## TiF$_{3}$Cl (Pm$\bar{3}$m, #221)
LDA results
highest spin moment of any atom: 0.000 μ_B

## Ca2Al3Ga5 (Amm2), +3% biaxial strain in the (010) plane
PET-OMat-S (machine-learned potential) results
strain energy: 10.45 meV/atom
mean in-plane stress σ$_{∥}$ (positive = tensile): 2.618 GPa

## HfTe$_{2}$ (P6$_{3}$mc, #186), +1.6% (0001) biaxial strain, out-of-plane dimension fixed
LDA results
average DOS within approximately ±0.2 eV of the Fermi level: 0.254 states/eV per atom

## Rb$_{2}$NaP (P6$_{3}$/mmc, #194)
PBEsol results
lowest optical-branch frequency at the BZ center (negative for an imaginary mode): 52.70 cm^-1

## Sc$_{2}$S$_{2}$Se (R$\bar{3}$m, #166)
rev-vdW-DF2 results
elastic stiffness constant C$_{13}$: 12.73 GPa
elastic stiffness constant C$_{33}$: 43.78 GPa
elastic stiffness constant C$_{44}$: 10.01 GPa
isotropic Poisson ratio (VRH): 0.257

## Ta$_{4}$WSSe$_{9}$ (R3m, #160)
rVV10 results
volume per atom: 22.2 Å³/atom

## LiGe$_{2}$ (R$\bar{3}$m, #166), +2% [0001] uniaxial strain
PBEsol results
calculated VBM–CBM gap: 0.00 eV

## ScSi$_{2}$ (I4/mmm, #139)
rSCAN results
remark: doubtful: it includes the strain energy of another functional's geometry
energy relative to the Cmcm phase: 272.3 meV/atom

## BiOF (R$\bar{3}$m, #166)
HSE06 results
calculated VBM–CBM gap: 4.18 eV
experiment: BiOF (P4/nmm): band gap 3.6 eV (approximate value)

## Ca2Co2Cu (Immm), spins parallel
AM05 results
remark: doubtful
net magnetic moment μ: 0.34 Bohr magnetons per atom

## Fe$_{4}$Co$_{3}$PdB$_{4}$ (Amm2, #38), under +1.8% shear between [100] and [010]
PBEsol results
mean nearest-neighbour (NN) spacing: 2.067 Å
minimum distance from Fe to its nearest neighbors: 2.081 Å
maximum distance from Fe to its first-shell neighbors: 2.719 Å

## Hf$_{4}$ZrS$_{6}$Se$_{4}$ (P3m1, #156), P = 2 GPa
r2SCAN+D3(BJ) results
calculated VBM–CBM gap: 0.77 eV

## Mn$_{2}$Fe$_{3}$Co$_{2}$Pt (C2/m, #12), +1.2% [001] uniaxial strain
PBEsol results
lattice constant a: 8.178 Å
lattice parameter b: 5.721 Å
c-axis length: 5.838 Å
mass density: 10.22 g cm⁻³
mean nearest-neighbour (NN) spacing: 2.495 Å
minimum distance from Mn to its nearest neighbors: 2.495 Å

## UFeGa$_{5}$ (P4/mmm, #123), under uniaxial strain of +3% in the [110] direction, other dimensions fixed
SevenNet-0 (machine-learned potential) results
strain energy: 5.929 meV/atom
uniaxial stress (tension positive): 3.541 GPa

## NiTi (P$\bar{3}$, #147)
HSE06 results
average DOS within approximately ±0.4 eV of the Fermi level: 0.684 states/eV per atom

## NbRh$_{7}$ (Fm$\bar{3}$m, #225)
TM results
volume per atom: 14.1 Å³/atom